DFT results

Selenium replacing phosphorus (SeP) in Zn2SnSiP4 [I-4] (1 in 16) was studied in HSE, where its calculated energy gap between occupied and unoccupied states equals 0.000 eV.
Gadolinium replacing cadmium (GdCd) in chalcopyrite cadmium germanium arsenide (1 in 8) was studied in GGA-PBEsol, where its calculated energy gap between occupied and unoccupied states equals 0.000 eV.
Within DFT-LDA, Mo2VSe2Te4 [P3m1] (remark: doubtful: the moment doesn't fit the electron count, so bands are partly filled on this k-mesh) is found to have a calculated energy gap between occupied and unoccupied states of 0.000 eV.
Within DFT-LDA, a neutral fluorine vacancy defect (VF) in rhodium trifluoride (RhF3) [Fd-3m] (32-atom cell) (remark: doubtful: the moment doesn't fit the electron count, so bands are partly filled on this k-mesh) is found to have a calculated energy gap between occupied and unoccupied states of 0.000 eV.
Within HSE, lead replacing aluminum (PbAl) (site 2 of 2) in InAl2B2As5 [Cm] (1 in 6) is found to have a calculated energy gap between occupied and unoccupied states of 0.000 eV.
Within HSE, tungsten replacing copper (WCu) in CZTSe (Cu2ZnSnSe4) [I-42m] (1 in 8) is found to have a calculated energy gap between occupied and unoccupied states of 0.000 eV.
Tin replacing gallium (SnGa) (site 2 of 3) in Ga5AlSb6 [Pmm2] (1 in 10) was studied in mBEEF, where its calculated energy gap between occupied and unoccupied states equals 0.000 eV.
Within HSE, Ir substituting for Co (4-fold site) in Hf2Co12Si7 [P-6] (1 in 24) is found to have a calculated energy gap between occupied and unoccupied states of 0.000 eV.
Cd2ZnO3 [Imm2] was studied in PBEsol+D3(BJ), where its calculated energy gap between occupied and unoccupied states equals 0.000 eV.
Within r²SCAN, Zn substituting for In in InAuZrTe3 [P-1] (1 in 6) is found to have a calculated energy gap between occupied and unoccupied states of 0.000 eV.
Within HSE, a neutral Cd vacancy (site 4 of 4) in MgCd2ZnO4 [Cm] (32-atom cell) is found to have a calculated energy gap between occupied and unoccupied states of 0.681 eV, a net spin magnetic moment per cell of 2 Bohr magnetons and a maximum spin magnetic moment on a single atom of 0.565 Bohr magnetons.
Tantalum replacing tin (TaSn) in Cd2SnSiAs4 [I-4] (1 in 4) was studied in B3LYP, where its calculated energy gap between occupied and unoccupied states equals 0.831 eV, its net spin magnetic moment per cell equals 0.996 Bohr magnetons and its maximum spin magnetic moment on a single atom equals 0.616 Bohr magnetons.